Computed values

| crystal | symmetry | case | theory | remark | specific surface energy [J/m^2] |
|---|---|---|---|---|---|
| SrRh2 | P63/mmc | (10-10) surface, 9.3 Å film | PBEsol | - | 1.2 |
| (11-20) YScCS surface | #186 | 7.1 Å film | HSE06 | - | 1.5 |
| (11-20) Ti4SbN2S surface | #187 | 7.9 Å film | r2SCAN+D3(BJ) | - | 2.0 |
| (0 1 0) FePd6Au5 surface | #65 | 6.0 Å film | HSE06 | doubtful: it includes the strain energy of another functional's geometry | 1.2 |